Simulation summary

HfTa5C5 (C2/m), dilute Au solute / r²SCAN / enthalpy of dissolution per Au atom 3.27 eV / enthalpy of solution of Au at saturation 3.44 eV / volume change per Au solute atom 4.1 Å^3